Computed values

crystal  case  theory  remark  equivalent single-line IR intensity of the bleach (peak-height basis, per cell) [km/mol]
OH-terminated α-cristobalite SiO2(101) with 4.9 single Si-OH groups per nm²  loss peak (mostly the O-H stretch of weakly hydrogen-bonded OH bonded to Si; the lower in wavenumber of 2 such) in the infrared difference spectrum (after less before, reacting groups only, field normal to the surface, 20 cm-1 line width) of the step O-HfBr3* + NH3 → O-HfBr2(NH2)* + HBr (earlier: HfBr4 binds at O-H and loses Br as HBr), cell area 1.6 nm²  r2SCAN+rVV10  not checked against measurements; the product may have lower forms  120